Calculated properties

orthorhombic PbS2Zn (#31), P = 1 GPa | LC-ωPBE | theoretical band gap 5.66 eV
rhombohedral ordered AlP0.4Sb0.6 (#160) | PBE0-1/3 | theoretical band gap 2.19 eV
Pb4Ir2Pt2C3N (Fmmm) | DFT-HSE06 | theoretical band gap 0.00 eV
Be2SSe (P-4m2), +0.8% uniaxial strain along [110] | r2SCAN0 | theoretical band gap 4.40 eV
monoclinic CaMg5Se6 (#12), (100) in-plane biaxial strain of -1% | DFT (LDA) | theoretical band gap 2.00 eV
thortveitite-type Ge2O7Sc2, (100) in-plane biaxial strain of +1.5% | DFT-HSE06 | theoretical band gap 6.16 eV
tetragonal Pb3Si5 (#121) | vdW-DF3-opt2 | theoretical band gap 0.00 eV
monoclinic Ag8Au2InSb (#12) | HSE12 | theoretical band gap 0.00 eV
ThTeF2 (Pmmn), -0.8% uniaxial strain along [001] | DFT-r2SCAN | theoretical band gap 1.66 eV
tetragonal As5BGa2In2 (#119), +4.5% [110] uniaxial strain, lateral dimensions fixed | HISS | theoretical band gap 0.66 eV
monoclinic P5Sb (#8) | HSE06+D3(BJ) | theoretical band gap 0.71 eV
orthorhombic C3OZr4 (#65), fixed Ti4C3O cell | DFT-HSE06 | theoretical band gap 0.00 eV
tetragonal Ge5Si (#119) | DFT-HSE06 | theoretical band gap 0.99 eV
tetragonal Au2BiCuSe4 (#121) | DFT-PBEsol | theoretical band gap 0.00 eV
anatase HfO2 (#141), P = 6 GPa | DFT (LDA) | theoretical band gap 4.38 eV; vs experimental value: HfO2 (phase not stated) at ambient pressure: band gap 5.6 eV
tetragonal ordered Mg0.5Cd0.5GeAs2 (#82), P = 2 GPa | DFT-HSE06 | theoretical band gap 1.23 eV
ceria (CeO2), (111) in-plane biaxial strain of +0.5% | DFT-HSE06 | theoretical band gap 3.59 eV; vs experimental value: unstrained CeO2 (cubic, Fm-3m): band gap 3.2 eV
Rb2AlH5 (P4/mmm) | DFT-HSE06 | theoretical band gap 3.23 eV
tetragonal AlLuOY2 (#123), P = 15 GPa | DFT-HSE06 | theoretical band gap 0.00 eV
orthorhombic CNRu2W2 (#44), fixed Ti2Ru2CN cell | HSE12s+SOC | theoretical band gap 0.00 eV
tetragonal AuPd (#141), fixed PtPd cell | DFT-HSE06 | theoretical band gap 0.00 eV
tetragonal BiOPSr4 (#107) | r2SCAN+D3(BJ)-ATM | theoretical band gap 1.44 eV
monoclinic CdF2N2 (#12) | HSE06+D3(BJ) | theoretical band gap 6.30 eV
monoclinic ordered Cd0.75Zn0.25S0.75Te0.25 (#6) | DD-r2SCANH | theoretical band gap 2.19 eV